Computed values

With r²SCAN+U, we obtain for orthorhombic thulium manganite a local magnetic moment on Mn excluding 4f moments of 3.34 μB.

With DFT (r2SCAN), we obtain for Nd2ScSi2 (P4/mbm) a local magnetic moment on Nd excluding 4f moments of 0.04 μB and a local magnetic moment on Sc excluding 4f moments of 0.15 μB.

With r²SCAN+U, we obtain for ErMnO3 (Pnma) a local magnetic moment on Mn excluding 4f moments of 3.34 μB.

With DFT (r2SCAN), we obtain for B₈CuO₁₆Tb₂ (P2₁/c, #14) a local magnetic moment on Cu excluding 4f moments of 0.71 μB.

With DFT (r2SCAN), we obtain for O₄Pd₂Pr (I4₁/a, #88) a local magnetic moment on Pd excluding 4f moments of 0.08 μB.

With DFT (r2SCAN), we obtain for CsCl-type CdSm a local magnetic moment on Sm excluding 4f moments of 0.21 μB and a local magnetic moment on Cd excluding 4f moments of 0.04 μB.

Calculations on Fe₂Si₂Tm (I4/mmm, #139) with DFT (r2SCAN) yield a local magnetic moment on Fe excluding 4f moments of 2.56 μB and a local magnetic moment on Si excluding 4f moments of -0.06 μB.

Calculations on Er₂O₇V₂ (Fd3̄m, #227) with r²SCAN+U yield a local magnetic moment on V excluding 4f moments of 0.84 μB.

Calculations on FeHoSi (P4/nmm, #129) with DFT (r2SCAN) yield a local magnetic moment on Ho excluding 4f moments of 0.09 μB, a local magnetic moment on Fe excluding 4f moments of 2.76 μB and a local magnetic moment on Si excluding 4f moments of -0.04 μB.

With DFT (r2SCAN), we obtain for Fe₁₇N₃Pr₂ (R3̄m, #166) a local magnetic moment on Pr excluding 4f moments of -0.13 μB and a local magnetic moment on N excluding 4f moments of 0.05 μB.

With DFT (r2SCAN), we obtain for TmIr (Pm-3m) a local magnetic moment on Ir excluding 4f moments of 0.08 μB.

Calculations on PrNi5 (P6/mmm) with DFT (r2SCAN) yield a local magnetic moment on Pr excluding 4f moments of -0.07 μB.

With DFT (r2SCAN), we obtain for Ho4FeGa12 (Im-3m) a local magnetic moment on Fe excluding 4f moments of 2.32 μB.

Calculations on filled skutterudite As₁₂Fe₄Pr with DFT (r2SCAN) yield a local magnetic moment on Pr excluding 4f moments of -0.08 μB and a local magnetic moment on Fe excluding 4f moments of 0.38 μB.

With r²SCAN+rVV10, we obtain for Cs₂DyPu₂S₆ (C2/m, #12) a local magnetic moment on Pu excluding 4f moments of 4.38 μB.

With r²SCAN+U, we obtain for MnO₆Tb₂Zn (P2₁/c, #14) a local magnetic moment on Mn excluding 4f moments of 2.62 μB.

With r²SCAN+rVV10, we obtain for Nd3MnBi5 (P63/mcm) a local magnetic moment on Mn excluding 4f moments of 4.16 μB.

With DFT (r2SCAN), we obtain for MgNi₄Pr (F4̄3m, #216) a local magnetic moment on Pr excluding 4f moments of -0.04 μB and a local magnetic moment on Ni excluding 4f moments of 0.23 μB.

Calculations on Cs2Pr2PaSe6 (C2/m) with r²SCAN+rVV10 yield a local magnetic moment on Pa excluding 4f moments of 0.96 μB.

With DFT (r2SCAN), we obtain for O₆PmPtRa₂ (Fm3̄m, #225) a local magnetic moment on Pt excluding 4f moments of 0.34 μB and a local magnetic moment on O excluding 4f moments of 0.09 μB.

With DFT (r2SCAN), we obtain for BaO₆PuTm (P3̄1c, #163) a local magnetic moment on Pu excluding 4f moments of 1.16 μB and a local magnetic moment on O excluding 4f moments of -0.06 μB.

Calculations on terbium iron garnet (Tb₃Fe₅O₁₂) with r²SCAN+U yield a local magnetic moment on O excluding 4f moments of 0.07 μB.

Calculations on Mg₂NdNi₉ (R3̄m, #166) with DFT (r2SCAN) yield a local magnetic moment on Nd excluding 4f moments of -0.05 μB.

With DFT (r2SCAN), we obtain for N₆Pm₂PuSr₃ (C2/m, #12) a local magnetic moment on Pu excluding 4f moments of 2.46 μB.